- bare cubic TaN(100), distorted, inhibitor layer of aniline (bound by aniline → C6H6N* + ½ H2), 1.54 nm² cell: rev-vdW-DF2//r²SCAN+rVV10 (remark: r2SCAN+rVV10 missed its lab check on layers' densities and losses; its electronic state is in doubt) number of molecules per unit area at saturation (until sites run out or further molecules gain over 1.3 eV less than the first) 3.9 molecules per nm²
- TiN(111) ending in a complete oxygen layer at the would-be nitrogen sites, with every third O atom bonded to H, inhibitor layer of 3-hexyne (bound by hexyne + H* → C6H11*), 1.62 nm² cell: optB88-vdW//r²SCAN+rVV10 (remark: r2SCAN+rVV10 missed its lab check on layers' densities and losses) number of molecules per unit area at saturation (until sites run out or further molecules gain over 0.5 eV less than the first) 3.1 molecules per nm²
- Si0.5Ge0.5(100) with Si-OH and Ge-H on every dimer, zigzagging between the two sides of the row, inhibitor layer of aniline (bound by aniline → C6H6N* + H*, opening a bond of the surface), 1.22 nm² cell: rev-vdW-DF2//r²SCAN+rVV10 (remark: r2SCAN+rVV10 missed its lab check on layers' densities and losses; this layer may not form) number of molecules per unit area at saturation (until sites run out or further molecules gain over 0.6 eV less than the first) 3.3 molecules per nm²
- GaN(0001) with θ(OH) = 0.75 and θ(H2O) = 0.25 per top-layer Ga atom, inhibitor layer of aniline (bound by aniline + OH* → C6H6N* + H2O), 1.05 nm² cell: rev-vdW-DF2//r²SCAN+rVV10 (remark: r2SCAN+rVV10 missed its lab check on layers' densities and losses; sensitive to the site; some protons have moved; the slab has a lower form; this layer may not form) number of molecules per unit area at saturation (until sites run out or further molecules gain over 0.5 eV less than the first) 2.9 molecules per nm²
- amorphous HfO2 with 6.7×10¹⁴ OH/cm², inhibitor layer of (dimethylamino)dimethyl(3,3,3-trifluoropropyl)silane (bound by SiMe2(C2H4CF3)(NMe2) + H* → SiC5H10F3* + C2H7N), 1.19 nm² cell: rev-vdW-DF2//r²SCAN+rVV10 (remark: r2SCAN+rVV10 missed its lab check on layers' densities and losses; one patch of a glass that a learned potential made) number of molecules per unit area at saturation (until sites run out or further molecules gain over 0.5 eV less than the first) 1.7 molecules per nm²
- bare Cu(111) slab, inhibitor layer of CF3C2H4SH (bound by CF3C2H4SH → C3H4SF3* + ½ H2), 1.48 nm² cell: r²SCAN+rVV10 (remark: this method missed its lab check on layers' densities and losses) number of molecules per unit area at saturation (until sites run out or further molecules gain over 0.9 eV less than the first) 6.1 molecules per nm²